According to r²SCAN on PBEsol geometries, randomly distributed N interstitials in Al₂Cu in I4/mcm (c = 2.9/100 per lattice site) has a DOS at E_F of 0.30 states/(eV atom). According to LDA on PBEsol geometries, randomly distributed C interstitials in Co in P6₃/mmc (6.2 for every 100 sites of the host lattice, starting from ferromagnetic order) has a DOS at E_F of 0.90 states/(eV atom). At the r²SCAN on PBEsol geometries level, randomly placed interstitial H atoms in RhAl in Pm-3m (6.1 per 100 lattice sites) shows a DOS at E_F of 0.34 states/(eV atom). At the PBEsol on rescaled r²SCAN geometries level, a free-standing 1.22 nm diameter [0001] nanowire of Ru in P63/mmc (37 atoms per repeat) (remark: functionals differ widely on its moments; another spin state competes) shows a DOS at E_F of 1.51 states/(eV atom). According to LDA on PBEsol geometries, atomic site-swapping disorder in Al₃Ru₂ in I4/mmm (S_LRO = 0.00, versus 1 for the ordered crystal and 0 for random site occupancy) (remark: run without spin, though such a defect may be magnetic; the lattice partly rebuilt itself on relaxing; a cell changed shape, which a film might not allow) has a DOS at E_F of 0.54 states/(eV atom) and an energy per atom relative to the perfect crystal of 0.325 eV/atom. According to RPBE on rescaled r²SCAN geometries, a freestanding 3.03 nm thick membrane with (111) surface orientation, made of AlIr in Pm-3m (35 atomic planes, top and bottom surfaces terminated by aluminum) has a DOS at E_F of 0.189 states/(eV atom). At the PBEsol on rescaled r²SCAN geometries level, a freestanding nanowire (growth direction [2-1-10], diameter 0.85 nm) of CW in P-6m2 (W₈C₈ per period, 16 atoms in total) (remark: functionals differ widely on its moments; its moments gain little, and may vanish with more k-points) shows a DOS at E_F of 0.558 states/(eV atom). According to LDA on PBEsol geometries, random substitution of aluminum by molybdenum in AlRu in Pm-3m (c = 6.1/100 per lattice site, or 12% relative to Al sites only) has a DOS at E_F of 0.66 states/(eV atom). According to RPBE on rescaled r²SCAN geometries, a free-standing 0.72 nm thick (0001) film of TaN in P-6m2 (5 atomic layers, both faces Ta-terminated, with 6.7 Cl atoms/nm² adsorbed in an ordered layer on the top face) (remark: a slightly lower magnetic state may exist) has a DOS at E_F per conductor atom of 0.404 states/(eV atom). At the r²SCAN on PBEsol geometries level, random vacancies on the N sublattice of Mo₂N in I4₁/amd (c = 6.2/100 per lattice site, or 19% relative to N sites only) (remark: the perfect host distorts too; even the perfect host changes shape in PBEsol, so it may not keep this structure) shows a DOS at E_F of 0.52 states/(eV atom). According to DFT-PBEsol, atomic site-swapping disorder in Al₃Zr in I4/mmm (D023 phase, LRO parameter η = 0.49, with 1 fully ordered and 0 fully disordered) (remark: a cell changed shape, which a film might not allow) has a DOS at E_F of 0.50 states/(eV atom) and an energy per atom relative to the perfect crystal of 0.243 eV/atom. At the PBEsol on rescaled r²SCAN geometries level, a freestanding 1.91 nm thick membrane with (111) surface orientation, made of Au in Fm-3m (number of atomic layers N = 8) shows a DOS at E_F of 0.298 states/(eV atom).